formula & case & method & remark & infrared band strength per cell for out-of-plane polarisation [km/mol] \\
\hline
(101) surface of α-cristobalite SiO$_2$ with 4.9 NH$_2$ groups per nm² & band of the symmetric N-H stretch of weakly hydrogen-bonded NH2 bonded to Hf and Si (one mode per cell) at the reacting site after the step N-H* + HfCl4 → N-HfCl3* + HCl, simulation cell of 1.6 nm² & HSE06-D3(BJ) & not checked against measurements; one of several forms of this termination; the product may have lower forms & 2.0 \\